First-principles data

Task: estimate the rev-vdW-DF2 result for tetragonal LaRh2AsP in I4mm.
Answer: density of states within about 0.2 eV of the Fermi level 0.742 states/eV per atom

Task: estimate the r2SCAN+SOC result for orthorhombic lutetium niobium nitride Lu3NbN4 in Cmmm.
Answer: density of states within about 0.2 eV of the Fermi level 0.242 states/eV per atom

Q: What does PBEsol give for trigonal strontium lanthanum silver silicide SrLaAg2Si2 in P-3m1 (lattice fixed to that of SrLaAg2Ge2) (remark: doubtful: it relaxed to a cell whose proportions differ from the given one's by over 8%)?
A: The density of states within about 0.2 eV of the Fermi level is 0.656 states/eV per atom.

Q: What does r2SCAN give for orthorhombic W-Ir-Pt compound W2IrPt in Pmmm?
A: The density of states within about 0.2 eV of the Fermi level is 0.530 states/eV per atom, the mean Fermi velocity is 5.007 10⁵ m/s, the Drude plasma energy (mean over directions) is 5.847 eV and the resistivity times mean free path, ρλ (mean over directions) is 9.837 10⁻¹⁶ Ω m².

Q: What does HISS give for orthorhombic molybdenum cobalt boride Mo2CoB2 in Immm (-0.5% (001) biaxial strain)?
A: The density of states within about 0.2 eV of the Fermi level is 0.383 states/eV per atom, the energy relative to the unstrained cell is 1.157 meV/atom and the mean in-plane stress, positive in tension is -3.767 GPa.

Task: estimate the HSE06 result for rhombohedral strontium gold germanide Sr2Au3Ge in R-3m.
Answer: density of states within about 0.2 eV of the Fermi level 0.354 states/eV per atom

Q: What does r2SCAN give for hexagonal Mo-Ni compound MoNi3 in P6_3/mmc?
A: The density of states within about 0.2 eV of the Fermi level is 0.966 states/eV per atom and the energy relative to the I4/mmm structure is 35.79 meV/atom.

Q: What does LDA give for HgSbP in Cm (-0.8% uniaxial strain along [010])?
A: The density of states within about 0.2 eV of the Fermi level is 0.128 states/eV per atom.